First-principles data

PET-MAD-S 1.6 (machine-learned potential) run on K4Na2PBi (P-6m2), on the lattice of K4Na2AsBi finished: bulk modulus K = 13 GPa
r2SCAN meta-GGA run on BaIrGeO6 (P312), +1% biaxial strain in the (0001) plane finished: mean atomic volume = 14.8 Å3/atom